| Formula | Space group | Case | Theory | Remark | Result |
|---|---|---|---|---|---|
| SiSeS | #12 | H at an interstitial site | r2SCAN+rVV10 with HSE06 band edges | - | transition level above valence band (+1/-1) 1.77 eV; transition level below conduction band (+1/-1) 1.38 eV |
| ordered Mg0.5Cd0.5Te | #115 | (100)-oriented surface, CdTe-terminated, with MgTe beneath, from the bulk band edges | HSE06 | - | ionization energy 6.16 eV |
| Sr4RuO6 | #167 | - | r2SCAN | - | energy above hull 0.0 meV/atom; cohesive energy 5.36 eV/atom; density 5.59 g/cm³ |
| B35 CoSn | - | dilute-limit In incorporation | r2SCAN | it replaces Sn; with a chemical potential of 0.0 eV for the replaced atom | heat of solution from its element -0.24 eV |
| Ca3InN3 | Cmcm | (010) surface, ending in Ca over Ca2N3, from the bulk band edges | HSE06 | - | ionization energy 3.69 eV |
| HgZn2S3 | #43 | S antisite on the Zn site, site 8a at 0 0 1.0 | r2SCAN with HSE06 band edges | - | emission width at 300 K (electron capture at charge +1) 0.38 eV |
| Sr2Cu2CoO2S2 | #139 | (103)-oriented surface, CoO-terminated, with Sr beneath and, on the other side, Sr-terminated, with Cu beneath | r2SCAN | - | mean surface energy 0.78 J/m²; filled surface states above valence top 0.32 eV; mean tensile surface stress averaged over directions 1.4 N/m |
| AgZn2InS4 | #121 | vacancy on the In sublattice, in the growth that favours it most | r2SCAN with HSE06 band edges | further charges may be stable | formation energy with Fermi level at valence band top (charge +3) 1.57 eV; formation energy with Fermi level at valence band top (charge +2) 1.26 eV; formation energy with Fermi level at valence band top (charge +1) 1.68 eV; formation energy with Fermi level at valence band top (charge 0) 2.52 eV; formation energy with Fermi level at valence band top (charge -1) 3.52 eV; formation energy with Fermi level at valence band top (charge -2) 4.90 eV |